Calculated properties

According to ωB97M-V with measured sublimation enthalpies, the reaction Ru(C6H6)(tmm)(g) + 10 HCOOH(g) → Ru(s) + 20 CO(g) + 16 H2(g) (tmm: trimethylenemethane) (remark: this method missed its lab check) has a ΔH(298 K) of reaction of 13.79 eV.

According to ωB97M(2) with measured sublimation enthalpies, the reaction Rh(Me-amd)(CO)2(g) + 4 H2O(g) → Rh(s) + 2 CO2(g) + 2 HCN(g) + 2 CO(g) + 15/2 H2(g) (Me-amd: N,N'-dimethylacetamidinate) (remark: the same calculation in ωB97M-V missed its lab check) has a ΔH(298 K) of reaction of 4.91 eV.

According to CCSD(T) with measured sublimation enthalpies and rev-vdW-DF2's formation energy of the solid, the reaction 11/2 AlH3(N(CH3)3)(g) + TaCl5(g) → Al3Ta(s) + 5/2 AlHCl2(g) + 11/2 N(CH3)3(g) + 7 H2(g) has a ΔH(298 K) of reaction of -1.56 eV.

At the ωB97M(2) with measured sublimation enthalpies level, the reaction Ir(cod)Cp(g) + 13 NH3(g) → Ir(s) + 13 HCN(g) + 43/2 H2(g) (cod: 1,5-cyclooctadiene) (remark: the same calculation in ωB97M-V missed its lab check) shows a ΔH(298 K) of reaction of 23.16 eV.